| Formula | Symmetry | Case | Theory | Remark | Result |
|---|---|---|---|---|---|
| CdSiAs2 | Amm2 | - | LDA | doubtful: it includes the strain energy of another functional's geometry | total-energy difference E − E(ordered I-42d) 127.0 meV per atom |
| cubic Ba2TiTaO6 | #225 | - | r²SCAN | - | volume 13.3 Å³ per atom |
| tetragonal Ca2Cu2ZnO2S2 | #139 | - | mBJ | - | conduction-band effective mass 0.36 m0 |
| orthorhombic Zr3AlN | #63 | +1.6% (010) biaxial strain | SevenNet-0 (machine-learned potential) | - | E(ε) − E(0) 4.361 meV per atom; ⟨σ_∥⟩ (tension positive) 2.446 GPa |
| monoclinic Y4CoNi3Sn2 | #8 | -1.5% (010) biaxial strain | GGA-PBEsol | - | electronic density of states near the Fermi level (within about 0.2 eV) 0.681 states/eV per atom; E(ε) − E(0) 4.021 meV per atom; ⟨σ_∥⟩ (tension positive) -2.209 GPa |
| monoclinic BaZrTi2O7 | #5 | - | GGA-PBEsol | - | formation energy from the elements -3.17 eV per atom |
| high-temperature hexagonal barium monoaluminate | - | - | HSE | - | conduction-band effective mass 0.44 m0 |
| tetragonal Cs5AuO2Te | #123 | - | MACE-MPA-0 (machine-learned potential) | - | formation energy from the elements -1.10 eV per atom |
| tetragonal ordered MnS0.5Se0.5 | #141 | - | TM | not the ground state; doubtful: it includes the strain energy of another functional's geometry | formation energy from the elements -0.48 eV per atom |
| cubic trisodium phosphide | #221 | - | HISS | - | theoretical minimum direct energy gap 1.270 eV; directional harmonic mean hole mass ⟨1/m_h*⟩⁻¹ 1.359 m0; G_VRH 7.12 GPa; E_VRH 18.38 GPa; elastic tensor component C11 42.53 GPa; elastic tensor component C12 0.72 GPa |
| hexagonal Nb4GaC2P | #187 | under 3 GPa pressure | r²SCAN | - | dilatation ΔV/V -1.443 % |
| FePtNi14 | Amm2 | -1.5% biaxial strain in the (100) plane | r²SCAN | - | magnetic moment 0.87 μ_B/atom |